Calculated properties

α-quartz SiO2(10-10) with 7.6 vicinal silanols per 100 Å², etch step (*O)Si(OH)3 + H2O(g) + H2O(g) → *OH + H2O(g) + Si(OH)4(g) (H2O breaking the last Si-O back bond, with a second H2O as the proton's relay; once the site has reacted with 2 H2O), supercell cross-section 1.31 nm² by HSE06-D3(BJ)//r2SCAN+rVV10 with a CCSD(T) cluster correction (remark: not checked against measurements; a better way to the gas may need less; other bonds change too) => ΔE for desorbing both volatile reaction products 1.69 eV